| Compound | Space group | System | Theory | Remark | Result |
|---|---|---|---|---|---|
| ordered Ge0.25Si0.75O2 | Immm | - | GW (G₀W₀@PBE) | - | calculated smallest direct gap 5.983 eV |
| palmierite-type strontium orthovanadate | - | -1.2% uniaxial strain along [0001] | DFT-PBEsol | - | total energy per atom referenced to zero strain 1.056 meV per atom; axial stress under uniaxial loading (tensile positive) -1.987 GPa |
| ZrMn4Al8 | I4/mmm | - | MACE-MPA-0 (machine-learned potential) | - | formation enthalpy -0.38 eV per atom |
| CdSnO2 | P4/nmm | - | rVV10 | - | direction-averaged hole mass mh (harmonic mean) 0.871 m₀ |
| Ruddlesden–Popper Sr4V3O10 | - | - | DFT-PBE | - | lattice parameter a 3.850 Å; lattice parameter c 28.23 Å; mass density 5.264 g cm⁻³; mean nearest-neighbour distance 2.098 Å; minimum first-shell coordination distance d_min of O 1.925 Å; longest O bond length in the first coordination shell 1.982 Å |
| LaZrNO2 | Pmma | - | DFT-PBEsol | - | conduction-band effective mass 0.49 m₀ |
| B2 MgAg | - | at 16 GPa | PBE+D3 | - | density of states within about 0.2 eV of the Fermi energy 0.248 states/eV per atom; average electron speed at the Fermi level 14.04 10⁵ m/s |
| ZrTi2TaVN5 | Imm2 | -4.5% uniaxial strain along [001], other dimensions held | DFT (LDA) | - | net magnetization 0.00 μ_B/atom |
| GeSi6C | Pm | +0.8% uniaxial strain along [010] | MACE-MPA-0 (machine-learned potential) | - | total energy per atom referenced to zero strain 0.289 meV per atom; axial stress under uniaxial loading (tensile positive) 0.673 GPa |
| Tl3AsS3 | R3m | - | DFT (LDA) | - | conduction-band effective mass 0.30 m₀ |
| Pb2HfTiS6 | Pmm2 | - | PET-OMat-S (machine-learned potential) | - | volume per atom 25.6 A^3/atom |
| CdCl2-type nickel chloride | - | -3% biaxial strain in the (0001) plane | r2SCAN+rVV10 | without LO-TO splitting | top zone-centre optical mode 295 cm^-1 |
| TiPdZn2 | P4/mmm | - | MACE-MPA-0 (machine-learned potential) | - | volume per atom 15.1 A^3/atom |
| In2AlP2Sb | I-4m2 | -0.75% biaxial strain in the (001) plane | DFT (LDA) | without LO-TO splitting | top zone-centre optical mode 395 cm^-1 |
| CuPt-ordered GaP0.5As0.5 | - | +0.75% biaxial strain in the (0001) plane | GFN1-xTB (tight binding) | - | volume per atom 23.4 A^3/atom |
| ZrNb3Mo2N6 | P3m1 | -1.2% biaxial strain in the (0001) plane | PET-OMAD-S (machine-learned potential) | - | total energy per atom referenced to zero strain 5.501 meV per atom; avg. in-plane stress (+ = tension) -7.121 GPa |